Calculated properties

Compound & Space group & System & Theory & Remark & Result \\
\hline
As_Ga near the Al$_{2}$O$_{3}$/As-terminated GaAs(001) interface & - & 8.1 Å deep in GaAs at the lower interface 2, As-terminated GaAs(001)/Al$_{2}$O$_{3}$, 4 As neighbours & HSE06 & one site in one model; this method missed its lab check & (+2/+1) charge transition level above the VBM of GaAs 0.34 eV; depth of the (+2/+1) level below the GaAs conduction band minimum 0.91 eV; +2/+1 trap level above the valence band edge of amorphous Al$_{2}$O$_{3}$ 4.03 eV; (+2/+1) charge transition level below the CBM of amorphous Al$_{2}$O$_{3}$ 1.40 eV; (+1/0) charge transition level above the VBM of GaAs 0.68 eV; depth of the (+1/0) level below the GaAs conduction band minimum 0.57 eV \\
F on Sb's site in free-standing monolayer antimonene (buckled honeycomb) & - & - & rev-vdW-DF2 & depends on the cell's size; the same atoms are lower as another defect; not checked against measurements & formation enthalpy of the neutral defect with respect to F$_{2}$(g) and Sb(s) -1.89 eV; formation energy in the neutral charge state, Sb chemical potential taken from the monolayer, others from the pure elements -1.69 eV \\
SeZn & - & pair made of substitutional In on the Zn site and a Zn vacancy defect, charge -1, atom: Se with 2 Zn at 2.42 Å and 1 In at 2.53 Å, 2.2 Å from the defect & HSE06 ΔSCF on r²SCAN geometries & such values missed their lab check, which had only other elements & ΔE$_{B}$(Se 3d) relative to the perfect crystal -0.58 eV \\
In-Ga-Zn oxide (amorphous, 5:1:3 metal atomic ratio) & - & O atom (bonded to 3 In; 3.19 Å from the defect) at an O vacancy (charge 0; the missing O was bonded to 4 In; nearest metals In at 1.8 Å, In at 1.9 Å, In at 1.9 Å, In at 3.6 Å and In at 3.7 Å) & r2SCAN & not checked against measurements; a learned potential made the glass; with the core hole its sign may differ & initial-state O 1s core-level shift (CLS) from the mean O binding energy in the defect-free film -0.35 eV; initial-state chemical shift of the O 1s XPS binding energy from the same atom's defect-free value 0.05 eV \\
Mg/Si co-substituted AlN in the layered hexagonal phase, kept flat, with cation-site fractions of 8.33% and 8.33%, respectively & - & in-plane lattice fixed to that of wurtzite (0001) at -2% biaxial strain, one Al$_{40}$Mg$_{4}$Si$_{4}$N$_{48}$ special quasirandom structure & r2SCAN & not checked against measurements & a lattice parameter 3.050 angstrom; c lattice parameter 4.589 angstrom \\
reaction MoOCl4(g) + 3 SiH3CH3(g) → MoSi2(s) + SiCl4(g) + CO(g) + 6 H2(g) + 2 CH3(g) & - & - & CCSD(T) with measured sublimation enthalpies and rev-vdW-DF2's formation energy of the solid & - & 298 K reaction enthalpy 0.09 eV \\
the reaction CH3CH(CH3)OH* → CH3CH(CH3)O* + H* on Ru(0001) precovered with 1.3 cod per nm² & - & 1.59 nm² cell, cod: 1,5-cyclooctadiene & rev-vdW-DF2 & this method missed its lab check on clean surfaces' barriers; any barrier to entering the layer is left out & apparent activation energy relative to the gas-phase reactant -0.24 eV \\
hydroxylated (-111) surface of monoclinic HfO$_{2}$ with 2.3 terminal and 2.3 bridging OH groups per nm² & - & surface O atom (bonded to 3 Hf, and to Ti of the adsorbate; 1.1 Å below the adsorbate-free surface's top heavy atom) beside the adsorbed product of the step O-H* + O-Ti(OiPr)3* → (O)2Ti(OiPr)2* + iPrOH (earlier: Ti(OiPr)4 binds at O-H and loses OiPr as iPrOH), surface concentration Γ = 0.76 nm⁻² & PBEsol ΔSCF on r²SCAN+rVV10 geometries & its lab check passed, but had no case like this; the product may have lower forms & O 1s core-level binding energy (CLBE, from the surface's pre-adsorption vacuum level, aligned to one measured peak) 535.30 eV; O 1s binding energy shift relative to the substrate peak -0.04 eV \\
single Ag adatom at a close-packed step on the V(110) surface & - & - & transition-state theory on PBEsol & the same calculation in r2SCAN+rVV10 missed its lab check on barriers & hop-over (roll-over) step-descent rate per path at 25 °C 17 s⁻¹; hop-over (roll-over) step-descent rate per path at 100 °C 2800 s⁻¹; hop-over (roll-over) step-descent rate per path at 250 °C 890000 s⁻¹; hop-over (roll-over) step-descent rate per path at 400 °C 2.2e+07 s⁻¹ \\
Na adatom on single-layer 1T-HfS$_{2}$ & - & - & r²SCAN+rVV10 & this method missed its lab check on barriers; may depend on the cell and k-mesh & minimum activation energy for surface diffusion by hopping 0.139 eV \\
half-monolayer (2×1) phase of O in triply coordinated sites on W(110) & - & surface W atom (bonded to 2 O and 10 W, and to Cl of the adsorbate; 1.1 Å below the adsorbate-free surface's top heavy atom) beside reacted HfCl4 (split into Cl3Hf (on O and W) and Cl (on W)), surface concentration Γ = 0.88 nm⁻² & r²SCAN ΔSCF on r²SCAN+rVV10 geometries & its lab check passed, but had no case like this; other products may be lower & E$_{B}$(W 4f7/2) (E$_{F}$ = 0, calibrated to one experimental line) 31.98 eV; W 4f7/2 binding energy shift relative to the substrate peak 0.59 eV; W 4f7/2 XPS shift due to initial-state effects, measured from the substrate's own peak 0.73 eV; final-state contribution to the W 4f7/2 core-level shift relative to the substrate peak -0.14 eV \\
an O vacancy with added 2 F near the interface of orthorhombic Hf0.5Zr0.5O2(100) on amorphous Al2O3 & - & 0.7 Å into the amorphous Al2O3 from interface 1 & HSE06 & one site in one model; a lower structure may be missing; not checked against measurements & binding energy (positive if bound) relative to 2 separate atoms of interstitial F 4.5 Å into the amorphous Al2O3 (Fermi level at the VBM of orthorhombic Hf0.5Zr0.5O2) 6.45 eV; binding energy (positive if bound) relative to 2 separate atoms of interstitial F 4.5 Å into the amorphous Al2O3 (Fermi level at mid-gap of orthorhombic Hf0.5Zr0.5O2) 3.52 eV \\
β-Ga$_{2}$O$_{3}$ film (C2/m phase, (001) orientation, free-standing, 5 cation layers) & - & indices defined for lattice constants 12.2, 3.0, 5.8 Å, nothing adsorbed & r²SCAN+rVV10 & not checked against measurements & magnitude of the vacuum-level step across the film 1.31 eV \\
Ni atom dissolved interstitially in amorphous HfSiO$_{4}$ & - & charge state +2, E$_{F}$ at midgap, averaged over the lowest-energy site of each cell & r2SCAN & not checked against measurements; a learned potential made the glass & formation energy in the Ni-rich limit (bulk Ni reference) 1.23 eV; solution energy relative to a free nickel atom -3.36 eV \\
adsorbate-free Ir(111) & - & reaction OMe* → O* + CH3* (ligand's decomposition on a metal; following MeOH → OMe* + H), 1.02 nm² supercell & transition-state theory on r²SCAN+rVV10 & not checked against measurements & log10 of the rate constant in s⁻¹ from the start of the path at 100 °C -5.7; log10 of the rate constant in s⁻¹ from the start of the path at 200 °C -1.7; log10 of the rate constant in s⁻¹ from the start of the path at 300 °C 0.9; log10 of the rate constant in s⁻¹ from the start of the path at 400 °C 2.7 \\
the aqueous oxidation of the Si-Si bond of SiF3-Si(SiH3)(GeH3)2 (a cluster model of SiGe) by H2O2 & - & 3 further explicit waters, etchant at 1 mol/L, multistep oxidation & ωB97M-V/SMD//B3LYP-D4 & this method missed its lab check & gas-phase electronic energy term in the Gibbs free energy barrier ΔG‡ at 25 °C -6.0 kJ/mol; continuum solvation component of the Gibbs free energy barrier at 25 °C 9.7 kJ/mol; contribution of the zero-point energy change to the free energy of activation at 25 °C 1.9 kJ/mol; thermal enthalpy contribution to ΔG‡ at 25 °C -3.0 kJ/mol; contribution of the entropy of activation to ΔG‡ at 25 °C (−TΔS‡) 62.6 kJ/mol \\
(101) surface of α-cristobalite SiO$_{2}$ with 4.9 Q³ silanols per nm² & - & reaction Ta-O-H* + SiH(NMe2)3 → Ta-O-SiH(NMe2)2* + HNMe2 (next cycle's ligand exchange; following O-H* + TaCl5 → O-TaCl4* + HCl and then O-TaCl4* + H2O → O-TaCl3(OH)* + HCl and then O-TaCl3(OH)* + H2O → O-TaCl2(OH)2* + HCl and then O-TaCl2(OH)2* + H2O → O-TaCl(OH)3* + HCl and then O-TaCl(OH)3* + H2O → O-Ta(OH)4* + HCl; the grafted Ta is bonded to one O and one OH of the surface), cell area 1.63 nm² & HSE06-D3(BJ)//r²SCAN+rVV10 & - & theoretical band gap of the thin slab before the reaction step (surface states included) 6.96 eV; E$_{HOMO}$ − E$_{vac}$ of the slab before the reaction step -8.42 eV; E$_{LUMO}$ of the slab vs. vacuum (before the step) -1.46 eV; theoretical thin-slab E$_{g}$ including surface states after reaction and desorption of any gaseous byproduct 4.54 eV; highest occupied level of the slab relative to the vacuum level after the reaction and removal of any gaseous product -5.80 eV; energy of the slab's lowest unoccupied state relative to the vacuum level after reaction and removal of any gas-phase product -1.27 eV \\
zinc-blende GaAs & F-43m & B on Ga's site next to a vacancy of As, net spin 0 μB at charge +1 and 1 μB at charge 0, in a metastable form at charge 0 & HISS & other motions may carry the capture; such barriers missed their lab check, and real ones can be far lower & Marcus barrier for conduction-band electron capture by the +1 charge state 0.19 eV \\
IrCl(CO)$_{3}$ adsorbate on the IrAl(110) slab with mixed Al–Ir termination and a pre-existing Al adlayer of 3.9 atoms/nm² & - & supercell area of 1.02 nm² & rev-vdW-DF2 & an adsorbed state may be short-lived; it may split as it lands & shortest Ir–Al bond length between adsorbate and surface 2.65 angstrom; shortest Cl–Al bond length between adsorbate and surface 2.48 angstrom; max. Ir-C bond length (adsorbate) 1.96 angstrom; max. C-O bond length (adsorbate) 1.16 angstrom; d(Ir–Cl) in the adsorbate 2.52 angstrom \\
aqueous cleavage of the Sn-O bond of Sn(CH3)(OH)2-OSn(OH)2CH3 (a cluster model of a tin-oxo resist) by HO2⁻ (keeping its O-O bond) & - & +3 explicit H₂O, c(etchant) = 1 mol/L, metal first coordinates the entering group, alternative to the most favorable path found & ωB97M-V/SMD//B3LYP-D4 & this method missed its lab check; the metal has fewer neighbors than in many solids, so may react far more easily than its film; the metal may hold too few waters; ωB97M-V's barriers on metals are below measured ones; forms with a further bridge, which can be much lower, were left out & ΔG‡(25 °C, largest rise from reactants or any earlier minimum) 41.8 kJ/mol \\
amorphous In-Ga-Zn oxide (In:Ga:Zn = 1:4:1) & - & Ga atom (bonded to 4 O; 2.31 Å from the defect) at an O vacancy (charge +2; the missing O was bonded to 3 Ga; nearest metals Ga at 1.7 Å, Ga at 2.3 Å, Ga at 2.3 Å, Ga at 3.4 Å and Ga at 3.6 Å) & LAK on r²SCAN geometries & such values missed their lab check; a learned potential made the glass & ⁷¹Ga QCC (C_Q) 20.2 MHz \\
short-circuited TiN(111)/Pca2_1-Hf$_{0.5}$Zr$_{0.5}$O$_{2}$(001)/TiN(111) heterostructure with each electrode terminated by its Ti plane & - & 8 cation planes thick, ordered alloy, rock-salt TiN strained to fit the film, single domain, polarization counted from cubic fluorite, with Si in place of all the outermost cations at its top interface, polarized toward the top interface & TASK on r²SCAN+rVV10 geometries & not checked against measurements; an interface reacted & internal electric field along the film normal (positive along the polarization) -2.9 MV/cm \\
BP (F-43m) with C on 6.25% of the B sites (2.7×10²¹ cm⁻³) & - & periodic array of neutral dopants, at the undoped r2SCAN lattice, no spin-orbit coupling & r2SCAN & the same calculation in HSE06 missed its lab check; the Fermi level is uncertain & Fermi level with the valence band maximum set to zero 1.793 eV \\
V_Ga near the HfO$_{2}$/GaN(0001) interface & - & GaN (000-1) N-face against HfO$_{2}$, interface 2, 4.2 Å into GaN, site bonded to 4 N & HISS & one site in one model; a metastable level in HSE06; the defect moves or rebonds away from this site; the same calculation in HSE06 missed its lab check & (+2/+1) charge transition level above the VBM of GaN 2.15 eV; (+1/0) charge transition level above the VBM of GaN 0.88 eV \\